Calculated properties

Q: What does mBJ give for PtSeO3 [P21/m]?
A: The hole effective mass (harmonic mean over directions) is 2.534 m0.

Task: estimate the rev-vdW-DF2 result for a (100)-oriented As2Pd8Sn surface [P-1] (8.9 Å thick layer).
Answer: near-Fermi-level density of states (DOS, window half-width ≈ 0.2 eV) 0.449 states/eV per atom

Task: estimate the r2SCAN+D4 result for a (001)-oriented Ag6Au5Zn surface [Immm] (12.0 Å thick layer) (remark: doubtful: it includes the strain energy of another functional's geometry).
Answer: surface energy per unit area 1.23 J m⁻²

Q: What does HSE give for a S dopant on an O site (S_O) (3-fold site) in fergusonite LuNbO4 (1 out of 16)?
A: The computed widest band gap in the vicinity of the Fermi level is 3.822 eV and the computed HOMO-LUMO energy gap ΔEHL is 3.822 eV.

Q: What does DFT-LDA give for a neutral Br vacancy (V_Br) (4-fold site) in Br4Na2Sn [Cmmm] (28-atom simulation cell)?
A: The total spin moment per cell is 0.996 μB and the max. atomic spin moment ms is 0.339 μB.

Task: estimate the HSE result for MgZr3Pt2PdAl2 [Cm].
Answer: near-Fermi-level density of states (DOS, window half-width ≈ 0.4 eV) 0.421 states/eV per atom

Task: estimate the GGA-PBEsol result for a (100)-oriented Cd3Mg2Te5 surface [Imm2] (6.9 Å thick layer).
Answer: surface energy per unit area 0.33 J m⁻²

Task: estimate the r²SCAN result for a Mn dopant on a Si site (Mn_Si) in O3SiZn [Ibam] (1 out of 8).
Answer: total spin moment per cell 3 μB and max. atomic spin moment ms 2.654 μB

Task: estimate the GGA-PBEsol result for CuTe4Y5 [I4/m].
Answer: near-Fermi-level density of states (DOS, window half-width ≈ 0.4 eV) 0.564 states/eV per atom

Task: estimate the HSE result for Ga4SSe3Te2 [Cm].
Answer: hole effective mass (harmonic mean over directions) 0.522 m0 and Ga2Se2Te–Ga2S2Te mixing energy (I41md endmembers as reference) 0.410 meV/atom

Q: What does GGA-PBEsol give for Cs3RbSb4Sr4 [I4mm]?
A: The B0 is 16 GPa.

Task: estimate the GGA-PBEsol result for CoPd5 [R32].
Answer: near-Fermi-level density of states (DOS, window half-width ≈ 0.4 eV) 1.414 states/eV per atom, spin polarization P close to the Fermi level -47.57 % and max. atomic spin moment ms 2.203 μB